Simulation summary

amorphous Al2SiO5, reaction Al-O + NH3 → Al-NH2 + H-O of one molecule with one Al-O bond, at one 1.8 Å bond picked as typical, with the attacked Al bonded to 4 O, and the leaving O to 1 Si and 2 Al at angles of 92° and 138° to the bond
functional: transition-state theory on r2SCAN+rVV10
remark: not checked against measurements; a learned potential made the glass; other bonds change too; the search is unsure in glasses with a metal; rough, as the saddle's unstable mode wasn't resolved; no tunnelling or back reaction
base-10 logarithm of the unimolecular rate constant in s⁻¹ for reaction of the pre-reactive complex at 400 °C: -7.9
log10(r/s⁻¹) for the per-bond rate r at 400 °C and an equilibrium gas pressure of 1 bar: -16.1
base-10 logarithm of the unimolecular rate constant in s⁻¹ for reaction of the pre-reactive complex at 900 °C: 0.9
log10(r/s⁻¹) for the per-bond rate r at 900 °C and an equilibrium gas pressure of 1 bar: -7.3

m-ZrO2(-111) fluorinated to 18.0 F per nm², reaction Zr* + DME(g) → Zr(DME)* (DME = 1,2-dimethoxyethane) at a top Zr atom (originally bonded to 6 F; already out on the surface, 6.4 Å from its lattice site), in a rebuilt form of the surface, 1.33 nm² cell
functional: ωB97M-V//r2SCAN+rVV10
remark: not checked against measurements; includes a rearrangement of the surface; the surface has many rebuilt forms, and lower ones may exist; the surface is metastable, as it has a lower form
energy of reaction for ligand uptake: -2.59 eV

tetragonal (P42/nmc) HfO2 co-doped with 6.25 at.% Ba and 12.5 at.% Ta (cation basis), stress-free, one quasi-random Hf26Ta4Ba2O64 cell
functional: DFT-LDA
remark: not checked against measurements; the tetragonal cell is distorted, and is tetragonal only on average; the atoms moved further after the cell was relaxed, which leaves some stress
calculated band gap (counting any defect levels): 3.25 eV

a-GaZnO (Ga:Zn = 2:1), O atom (bonded to 2 Ga and 1 Zn at 1.84 to 2.04 Å), defect-free, quenched sample 4
functional: HSE06 on r2SCAN geometries
remark: such values missed their lab check; a learned potential made the glass
nuclear quadrupole coupling constant C_Q of ¹⁷O: 5.24 MHz

monoclinic HfO2, Lu–Nb defect pair (Lu_Hf–Nb_Hf), charge -1, spin 1/2, about C1 symmetry, nucleus: Hf with 7 O at 2.04 to 2.24 Å, 3.41 Å from the atom with the most spin
functional: HSE
net spin within the atom's Voronoi cell: 0.005 electrons
integrated d spin density inside the atomic PAW sphere: 0.005 electrons

reaction Rh(MeCp)(chd)* → Rh(MeCp)* + chd* on Rh(211) precovered with 11.2 H per nm², 1.78 nm² cell, chd: 1,3-cyclohexadiene
functional: rev-vdW-DF2
remark: this method missed its lab check on clean surfaces' barriers; DFT didn't follow the whole path; an earlier saddle may be higher
apparent activation energy relative to the gas-phase reactant: -1.52 eV

dicobalt hexacarbonyl tert-butylacetylene adsorbed on Ge(100)-(2×1), with one Cl on each dimer atom, coverage 0.78 per nm², intact
functional: ωB97M-V//r2SCAN+rVV10
remark: not checked against measurements
adsorption energy, defined as E(adsorbate/surface) − E(surface) − E(free adsorbate): -0.70 eV

clean GaAs(110) surface, reaction AsH2C(CH3)3(g) → AsHC(CH3)3* + H* (dissociative adsorption; AsHC(CH3)3 goes to the Ga atom and H to the As atom) at two top atoms that face each other across a trough (bare Ga and bare As), 1.35 nm² cell
functional: transition-state theory on r2SCAN+rVV10
remark: this method missed its lab check on barriers
log k (base 10, s⁻¹) referenced to the adsorbed state, T = 400 °C: 8.8
log k (base 10, s⁻¹) referenced to the adsorbed state, T = 550 °C: 9.5
log k (base 10, s⁻¹) referenced to the adsorbed state, T = 700 °C: 10.0

a-GaZnO (Ga:Zn = 1:1), Ga atom (neighbours O at 1.82, 1.90, 1.98 and 2.25 Å; H at 1.67 Å; nearest metal Zn at 2.87 Å; 1.67 Å from the defect) at an O vacancy holding two H (charge 0; as two H on metals; the missing O was bonded to 2 Ga and 1 Zn; nearest metals Ga at 1.8 Å, Zn at 2.0 Å, Zn at 3.0 Å, Zn at 3.1 Å and Ga at 3.2 Å)
functional: r²SCAN
remark: such values missed their lab check; a learned potential made the glass; includes a lasting rearrangement of the glass
nuclear quadrupole coupling constant C_Q of ⁷¹Ga: -16.1 MHz
EFG asymmetry parameter η: 0.57

reaction Al(CH3)3* → Al(CH3)2* + CH3* on Ru(10-15) precovered with 2.4 Me-amd per nm², 1.69 nm² cell, Me-amd: N,N'-dimethylacetamidinate
functional: harmonic transition-state theory on RPBE//rev-vdW-DF2
remark: the barrier may be far too high, as the path may not begin at the reactant's lowest pose; any barrier to entering the layer is left out; may be too fast, as any rise to the separated fragments isn't counted
decadic logarithm of the reactive sticking coefficient at 300 °C in the absence of blocking by the layer: -19.7

CH3NH2(a) → CH2NH2(a) + H(a) on the Al-terminated (100) face of NiAl
functional: harmonic transition-state theory on rev-vdW-DF2
remark: this method missed its lab check on barriers
log10 kf(200 °C) in s⁻¹: 1.2
log10 kf(300 °C) in s⁻¹: 3.1
log10 kf(400 °C) in s⁻¹: 4.4
log₁₀(k_−1/s⁻¹), reverse step, per site with θ = 1 for each reacting adsorbate, T = 300 °C: -2.5
log10 of the reactive sticking coefficient at 300 °C: -1.4

a-InGaO (In:Ga = 1:2), In atom (bonded to 5 O; 2.50 Å from the defect) at interstitial H (charge -1; as a hydroxyl; nearest metals Ga at 2.3 Å, In at 2.5 Å, In at 2.5 Å, In at 2.8 Å and Ga at 3.1 Å)
functional: HSE06 on r2SCAN geometries
remark: such values missed their lab check, which had only other elements; a learned potential made the glass; metals trap two of the electrons, and in HSE06 such forms are almost never as stable as charge +1; includes a lasting rearrangement of the glass
¹¹⁵In nuclear quadrupole coupling constant (C_Q): 222 MHz

gas-phase ligand exchange PtH2(MeCp)(CH3) + BH3 → PtH3(MeCp) + BH2CH3
functional: transition-state theory with Eckart tunneling on ωB97M-V//ωB97X-D3(BJ)
remark: not checked against measurements
log10 of the high-pressure-limit rate constant (cm³ molecule⁻¹ s⁻¹) at 100 °C: -23.3
log10 of the high-pressure-limit rate constant (cm³ molecule⁻¹ s⁻¹) at 200 °C: -21.2
log10 of the high-pressure-limit rate constant (cm³ molecule⁻¹ s⁻¹) at 300 °C: -19.8
log10 of the high-pressure-limit rate constant (cm³ molecule⁻¹ s⁻¹) at 400 °C: -18.8

a-InZnO (In:Zn = 5:1), Zn atom (bonded to 4 O and 1 H; to 4 O without the defect; 2.16 Å from the defect) at an O vacancy holding two H (charge 0; as two H on metals; the missing O was bonded to 3 In; nearest metals In at 2.0 Å, In at 2.1 Å, In at 2.2 Å, In at 3.3 Å and Zn at 3.3 Å)
functional: r²SCAN
remark: such values missed their lab check; a learned potential made the glass
⁶⁷Zn NQCC (C_Q): 24.7 MHz
EFG asymmetry parameter η: 0.37

reaction Si3H8* + Cl* → SiH3SiH2SiH2* + HCl* on Ni-terminated δ-Ni2Si(100) (axes b < a < c) precovered with 5.7 Cl per nm², 1.05 nm² cell
functional: harmonic transition-state theory on rev-vdW-DF2
remark: this method missed its lab check on clean surfaces' barriers; an adsorbed state may be short-lived; it may split as it lands; the barrier may be too high, as the path starts above the reactants' lowest state; the layer rearranges into a higher form than its reference, and a lower one may exist; close to its periodic image, so may depend on the cell's size
log10(kf/s⁻¹) at 200 °C, per site at unit coverages: -4.1
log10(kf/s⁻¹) at 300 °C, per site at unit coverages: -1.2
log10(kf/s⁻¹) at 400 °C, per site at unit coverages: 0.8

ZnTe in #216, Sn on the Zn site, in its lowest form at each charge
functional: HSE
remark: not checked against measurements
isotropic elastic dipole in charge state 0 (positive for lattice expansion): 8.5 eV